DFT results

Y3RhPd2InSn2 (Amm2), (010) surface, 19.9 Å film by SOGGA (remark: doubtful) → density of states within about 0.2 eV of the Fermi energy 0.504 states/eV per atom
Ge$_3$Se$_4$(010) slab (#12), 5.6 Å thick film by GGA-PBEsol (remark: doubtful) → density of states within about 0.2 eV of the Fermi energy 0.363 states/eV per atom
PtAg$_7$ (#225), neutral interstitial nitrogen (N$_{i}$), Pt-rich limit, 32-atom supercell by r²SCAN (remark: doubtful) → formation energy E$_f$ 3.0 eV
Al$_4$P$_2$AsSb (#38), neutral vacancy on the phosphorus sublattice (VP), 48-atom cell, chemical potentials of the pure elements by GGA-PBEsol → formation energy E$_f$ 3.4 eV
HfAuCuIn, film, in (110) orientation,, with a thickness of about 9 Å by vdW-DF3-opt1 → density of states within about 0.2 eV of the Fermi energy 0.478 states/eV per atom
LiAgC$_2$(11-20) slab (#187), 7.5 Å thick film by GGA-PBEsol → VBM depth below vacuum 6.7 eV
Li2EuGeS4 (I-42m), Co substituting for Li, 1 in 8 by GGA-PBEsol → theoretical HOMO-LUMO gap 0.047 eV
BaSr$_5$S$_2$Te$_2$Se$_2$ (#6) by GGA-PBEsol (remark: doubtful) → electron band mass 0.37 mₑ